Compound, Space group, Case, Theory, Result
ordered Mg₀.₂Cd₀.₈Se, I4̄, "temperature: 300, grain: 20, mass of: Mg, mass: 112.4", "Boltzmann equation in r2SCAN+rVV10, with Mg's mass set to 112.4", "mean lattice thermal conductivity at 300 K by the Boltzmann equation in r2SCAN, with one element's mass changed 5.86 W/(m K); lattice thermal conductivity in its best direction at 300 K by the Boltzmann equation in r2SCAN, with one element's mass changed 6.21 W/(m K); lattice thermal conductivity in its worst direction at 300 K by the Boltzmann equation in r2SCAN, with one element's mass changed 5.15 W/(m K); ratio of the best direction's lattice thermal conductivity to the worst's at 300 K by the Boltzmann equation in r2SCAN, with one element's mass changed 1.21; mean lattice thermal conductivity with one isotope of each element at 300 K by the Boltzmann equation in r2SCAN, with one element's mass changed 5.95 W/(m K); mean width of the phonons, as a share of their frequency, at 300 K by the Boltzmann equation in r2SCAN, with one element's mass changed 2.34 %"
La₃RhSn, Pnma, -, r²SCAN, shear modulus 19 GPa; Young's modulus 50 GPa